Computed values

Formula & Space group & Method & Remark & Net moment [μB per atom] \\
\hline
rhombohedral Zr$_{2}$V$_{3}$Mn & R$\bar{3}$m & PBE & - & 0.00 \\
Na4Ca5Mn2Te9 & I4/mmm & r²SCAN & - & 0.00 \\
monoclinic Rb$_{2}$TaSbO$_{6}$ & C2/m & r²SCAN & - & 0.00 \\
Cs3KO2 & R-3m & HSE06 & - & 0.00 \\
tetragonal HeLaOBr & P4/nmm & r2SCAN+rVV10 & - & 0.00 \\
monoclinic NiO(OH) & P2$_{1}$ & r2SCAN+U & - & 0.25 \\
double perovskite Sr$_{2}$CuWO$_{6}$ & - & HSE06 & - & 0.00 \\
tetragonal Cs$_{2}$CdCrCl$_{6}$ & P4/mmm & r2SCAN+rVV10 & - & 0.40 \\
BaCaFe2O5 & P4/mmm & r²SCAN & - & 0.00 \\
Zr5Ir3 & P63/mcm & r²SCAN & - & 0.00 \\
rhombohedral RbSmSe$_{2}$ & R$\bar{3}$m & r2SCAN+rVV10 & 4f moments left out & 0.00 \\
P2O2F4 & P-1 & r2SCAN+D4 & - & 0.00 \\
Mn4FeCoGe4 & Pmm2 & r²SCAN & - & 1.59 \\
orthorhombic AgHgSbS$_{3}$ & Cmc2$_{1}$ & r²SCAN & - & 0.00 \\
monoclinic Ca$_{2}$MnCrO$_{6}$ & P2$_{1}$/c & r²SCAN & - & 0.10 \\
tetragonal Cs$_{2}$NiF$_{5}$ & P4/mmm & r2SCAN+U & - & 0.00 \\
monoclinic Ti$_{2}$O$_{3}$(SO$_{4}$) & C2/m & HSE06 & - & 0.00 \\
rhombohedral PbZr(BO$_{3}$)$_{2}$ & R32 & r²SCAN & - & 0.00 \\
γ′-GaSe & R-3m & HSE06+D3 & - & 0.00 \\
beta-HgS & F-43m & r2SCAN+rVV10 & - & 0.00 \\
EuBeSiS4 & I222 & r2SCAN+rVV10 & - & 1.00 \\
trigonal KMg$_{2}$AlTe$_{4}$ & P3$_{1}$21 & HSEsol & - & 0.00 \\
orthorhombic Ti$_{3}$Ta$_{2}$MoB$_{4}$ & Amm2 & r²SCAN & - & 0.00 \\
orthorhombic LiMnRhO$_{4}$ & Imma & r²SCAN & - & 0.00 \\